DFT results

Calculations on CoCp(CO)2 adsorbed on GaN(0001), with OH on three in four of the top Ga atoms and H2O on the rest (non-dissociative adsorption, θ = 0.95 nm⁻²) with r2SCAN+rVV10 (remark: the slab has an unscreened polarization field; the surface is metastable, as it has a lower form) yield a minimum H-bond length, surface O-H···O (H···acceptor distance) of 2.25 Å, a largest Co-C bond length change upon adsorption of -0.041 Å and a largest-magnitude change in C-C bond length on adsorption (signed) of -0.026 Å.
With DFT (r2SCAN), we obtain for Ti substituting for Al at the coincidence interface of Al-terminated θ-CuAl2(001) with Ti(0001) (solute substituted into the most open Al site, one per 1.08 nm², 3:15 surface cells matched, rotation angle 15°, Ti strains 0.1% and -3.6%) (remark: not checked against measurements; an idealized interface, with no sites tried inside the Ti; the partner has distorted; the host has moments that may be an artifact; the interface was relaxed in a higher electronic state) a bulk-to-segregation-site energy difference for the solute, substitutional in bulk CuAl₂ as reference (negative = exothermic segregation) of 0.58 eV.